First-principles data

Task: estimate the r2SCAN+rVV10 result for Cu3Au(110) (Pm-3m) grown on TiTc(110) (Pm-3m).
Answer: work of separation 3.63 J m⁻², shortest nearest-neighbour distance across the interface 2.49 angstrom and work function of Cu3Au minus that of TiTc 0.0776 eV

Task: estimate the r2SCAN+rVV10 result for Ni3S2(10-11) (R32) grown on ErSb(100) (Fm-3m).
Answer: work of separation 1.10 J m⁻², shortest nearest-neighbour distance across the interface 2.51 angstrom and work function of Ni3S2 minus that of ErSb 0.646 eV

Q: What does r2SCAN+rVV10 with HSE06 band edges give for C2/m TaAs2(10-1) on F-43m ScPtSb(110) (remark: this method failed a lab check: a barrier's change between two metals on one substrate)?
A: The n-type Schottky barrier height is 0.735 eV and the p-type Schottky barrier height is 0.0418 eV.

Q: What does r2SCAN+rVV10 with HSE06 band edges give for the 1L-PbI2/NbSe2 interface (remark: this method failed a lab check: a barrier's change between two contacts, against spectra)?
A: The p-type Schottky barrier height is 1.10 eV.

Task: estimate the r2SCAN+rVV10 result for HfSi(001) (Pnma) grown on BaCu2O2(112) (I41/amd).
Answer: shortest nearest-neighbour distance across the interface 1.90 angstrom and interfacial dipole shift 0.0635 eV

Task: estimate the DFT-r2SCAN result for Pb on InGaAs2(001).
Answer: interfacial energy 0.484 J m⁻²

Task: estimate the r2SCAN+rVV10 result for SiS2(100) (Ibam) grown on MgF2(101) (P42/mnm).
Answer: work of separation 0.173 J m⁻², shortest nearest-neighbour distance across the interface 2.90 angstrom and interfacial dipole shift -0.464 eV

Task: estimate the r2SCAN+rVV10 with HSE06 band edges result for Pnma TlF3(101) on R-3m KLuS2(0001), fit 2.
Answer: ΔEv (TlF3 relative to KLuS2) -3.77 eV and ΔEc (TlF3 relative to KLuS2) -3.81 eV

Task: estimate the r2SCAN+rVV10 result for Cu(100) (Fm-3m) grown on KYS2(10-11) (R-3m) (remark: this method failed a lab check: work of separation).
Answer: work of separation 0.821 J m⁻²

Q: What does r2SCAN+rVV10 give for PdTe(10-10) (P63/mmc) grown on RuSi(110) (P213) (remark: this method failed a lab check: work of separation)?
A: The work of separation is 2.09 J m⁻².

Task: estimate the r2SCAN+rVV10 result for a film of Nb(110) on TiN(001).
Answer: work of separation 2.83 J m⁻², W_adh (upper limit 2 × metal surface energy) 2.83 J m⁻², contact angle (CA) 81.8 deg and interfacial distance 2.17 angstrom

Task: estimate the r2SCAN+rVV10 result for P3121 Te(10-10) on P-62m CaP(10-10).
Answer: work of separation 0.926 J m⁻², shortest nearest-neighbour distance across the interface 2.60 angstrom and interfacial dipole shift 1.31 eV